crystal & system & theory & remark & result \\
\hline
α-cristobalite SiO$_{2}$(101) slab with 4.9 single Si–OH groups per square nanometer of surface & reaction O-H* + Si2Cl6 + NMe3 → O-Si(SiCl3)Cl2* + NMe3·HCl (first ligand exchange; SiCl3 = trichlorosilyl), cell area 1.63 nm² & HSE06-D3(BJ)//r2SCAN+rVV10 with a ωB97M-V cluster correction & not checked against measurements; other bonds change too & net energy change from isolated reactants to isolated products -1.35 eV; reaction energy ΔE$_{r}$ before product desorption, referenced to the separated reactants -2.86 eV; desorption energy of the gas-phase product 1.51 eV \\
the reaction cyclo[CCHCHCHCH]* → cyclo[CCCHCHCH]* + H* on Ir(100) & - & RPBE//rev-vdW-DF2 & not checked against measurements & energy change of the surface reaction, each species adsorbed on its own -0.08 eV \\
elementary step CHCOH* → CCOH* + H* on the Al/Cu-terminated η2-CuAl(001) surface, with cell axes ordered b < c < a & - & rev-vdW-DF2 & not checked against measurements & energy change of the surface reaction, each species adsorbed on its own 0.48 eV \\
reaction Me-amd* → CH3CNCH3* + CH3N* on Al-terminated NiAl(100) & Me-amd: N,N'-dimethylacetamidinate & optB88-vdW//rev-vdW-DF2 & not checked against measurements & energy change of the surface reaction, each species adsorbed on its own -0.37 eV \\